DFT results

PBEsol on HSE06 geometries gives interstitial silicon in β-Si3N4 (charge -1, spin 1/2, about Cs symmetry, nucleus: N with 3 Si at 1.74 to 1.76 Å, 2.89 Å from the atom with the most spin) a ¹⁴N Fermi contact hyperfine constant of -0.71 MHz, an axial part b of the ¹⁴N hyperfine interaction (A∥ = a_iso + 2b) of -0.09 MHz, a ¹⁴N quadrupole coupling constant e²qQ/h of -2.50 MHz and a spin-up minus spin-down electron count in the atom's Voronoi cell of -0.001 electrons.

hybrid DFT (HSE06) gives a complex of boron at the gallium position and a gallium vacancy in wurtzite GaN in No. 186 (charge -2, spin 1/2, about C1 symmetry, nucleus: N with 1 B at 1.66 Å and 3 Ga at 1.99 to 2.00 Å, 2.5 Å from the atom with the most spin) a ¹⁴N Fermi contact hyperfine constant of 17.2 MHz, an axial part b of the ¹⁴N hyperfine interaction (A∥ = a_iso + 2b) of 3.61 MHz, a ¹⁴N quadrupole coupling constant e²qQ/h of 0.78 MHz, an asymmetry parameter of the electric-field-gradient (EFG) tensor of 0.34, a spin-up minus spin-down electron count in the atom's Voronoi cell of 0.068 electrons and a s contribution to the site's PAW-sphere spin magnetisation of 0.007 electrons.

DD-PBE0 on HSE06 geometries predicts that an aluminum antisite on the nitrogen site in wurtzite AlN (charge -1, spin 1/2, about Cs symmetry, nucleus: N with 4 Al at 1.84 to 1.90 Å, 3.21 Å from the atom with the most spin, mean of 2 alike) has a ¹⁴N Fermi contact hyperfine constant of 3.61 MHz, an axial part b of the ¹⁴N hyperfine interaction (A∥ = a_iso + 2b) of 0.65 MHz, a ¹⁴N quadrupole coupling constant e²qQ/h of -0.85 MHz and a spin-up minus spin-down electron count in the atom's Voronoi cell of 0.013 electrons.